First-principles data

* Ba₂TlPCl₂ in P-6m2, -2.25% uniaxial deformation along [1-100]: r²SCAN minimum optical phonon frequency ω_min at the Γ point (imaginary modes negative) 26.38 1/cm
* LaTlTe2 in R-3m: r²SCAN D_calc 6.486 g/cc, mean nearest-neighbour distance 3.312 Å, lattice constant a 4.671 Å, c 24.33 Å, ⟨d⟩ from the Te site to its 6 NNs 3.379 Å